DFT results

According to SevenNet-l3i5 (machine-learned potential), Co8MoTi3 (#160) (remark: without LO-TO splitting) has an ω_max(Γ) of 373 cm-1.
According to GFN1-xTB (tight binding), GaInN2 (#156) (+1.5% biaxial strain parallel to (10-10), zero out-of-plane strain) (remark: without LO-TO splitting) has an ω_max(Γ) of 443 cm-1.
According to PBEsol, NaCl-type LuSe (remark: without LO-TO splitting) has an ω_max(Γ) of 192 cm-1.
At the PET-OMat-S (machine-learned potential) level, AlGa4InP6 (#8) (remark: without LO-TO splitting) shows an ω_max(Γ) of 409 cm-1.